Calculated properties

r2SCAN gives a (10-10)-oriented Ca2PdAuAs2 surface (P-6m2) (top layer half a layer of PdAs, then AuAs and, on the other side, top layer half a layer of PdAs, then 2 Ca) an average surface energy of 1.09 J/m^2 and a tensile surface stress averaged over both faces and all in-plane directions of 0.8 N/m.

r2SCAN predicts that the (110) surface of Zr(C2O4)(OH)2 (C2/c) (ending in O over CH, from the bulk band edges) has an EA of 2.49 eV.

r2SCAN predicts that a (101)-oriented chalcopyrite ZnSiP2 surface (top layer half a layer of P, then Zn, from the bulk band edges) has an ionization energy of 5.19 eV.

HSE06 predicts that a tin-on-strontium antisite in SrSnV2O8 (C2/c) has a (0/2+) thermodynamic transition level above the valence band edge of 2.41 eV and a (0/2+) thermodynamic transition level below the conduction band edge of 2.44 eV.

r²SCAN+rVV10 gives a (010)-oriented Ba2AlS4 surface (P-1) (top layer Ba, then Ba and 3 S, from the bulk band edges) an ionization energy of 4.52 eV.

HSE06 gives the (010) surface of MgGa2S4 (C2/c) (ending in MgS2 over Ga2S2, from the bulk band edges) an EA of 3.35 eV.

r²SCAN+U gives the (10-12) surface of ZnMnSnF6 (P-31c) (ending in 2 F over F) an outward relaxation of surface F atoms relative to the slab center of -0.19 angstrom.

r²SCAN with HSE06 band edges gives P on Al's site in GaAl4P5 (Imm2) (site 4d at 0 0.4 0) a (1+/2+) thermodynamic transition level above the valence band edge of 1.27 eV, a (1+/2+) thermodynamic transition level below the conduction band edge of 1.00 eV, a (0/1+) thermodynamic transition level above the valence band edge of 1.55 eV, a (0/1+) thermodynamic transition level below the conduction band edge of 0.72 eV, a (1-/0) thermodynamic transition level above the valence band edge of 2.24 eV and a (1-/0) thermodynamic transition level below the conduction band edge of 0.04 eV.

HSE06 gives an indium vacancy defect in Zn3In2Se6 (R3) (site 3a at 0 0 0.5) (remark: further charges may be stable) a (1+/2+) thermodynamic transition level above the valence band edge of 0.38 eV, a (1+/2+) thermodynamic transition level below the conduction band edge of 1.50 eV, a (1-/1+) thermodynamic transition level above the valence band edge of 0.64 eV, a (1-/1+) thermodynamic transition level below the conduction band edge of 1.24 eV, a (2-/1-) thermodynamic transition level above the valence band edge of 1.35 eV and a (2-/1-) thermodynamic transition level below the conduction band edge of 0.53 eV.

r2SCAN predicts that the (100) surface of Ce3Ga (Pm-3m) (ending in half a plane of Ce over CeGa) has an E_vac − E_F of 2.70 eV.

r²SCAN+rVV10 on a learned potential's paths predicts that Sr migration by the vacancy mechanism in Sr5Sn2As6 (Pbam) (charge: 2, path: the easiest) has a migration energy of 0.60 eV.

r2SCAN gives a (001)-oriented Au2AgAl surface (P4/mmm) (top layer Ag, then Au) an E_vac − E_F of 4.06 eV.

DD-RSH-CAM gives zirconium substituting for terbium in Rb2TbScTe4 (P2/m) (remark: 4f levels left out) a (0/1+) thermodynamic transition level above the valence band edge of 1.36 eV and a (0/1+) thermodynamic transition level below the conduction band edge of 0.75 eV.

r2SCAN gives a (001)-oriented TaRuPd2 surface (P4/mmm) (top layer half a layer of Pd, then TaRu) an isotropic surface stress f (tensile positive) of 1.6 N/m.

r2SCAN gives a (100)-oriented Ba2SmCu3O7 surface (Pmmm) (top layer Cu3O5, then Ba2SmO2) an E_vac − E_F of 6.28 eV.

r²SCAN+rVV10 with HSE06 band edges predicts that nitrogen substituting for tellurium in In2Te2Se (Cc) (site 4a at 0.15 0.28 0.9) (remark: further charges may be stable) has a no. of unpaired electrons for defect charge 0 of 1 and a no. of unpaired electrons for defect charge -1 of 0.00.